Simulation summary

gaseous CH2FCH=CH2, name: 3-fluoropropene by G0W0@ωB97X-D3(BJ)//ωB97X-D3(BJ) (remark: not checked against measurements) → ionisation energy of occupied level 9, counted from the highest, degenerate levels grouped 22.9 eV, ionisation energy of occupied level 10, counted from the highest, degenerate levels grouped 25.5 eV, ionisation energy of occupied level 11, counted from the highest, degenerate levels grouped 37.3 eV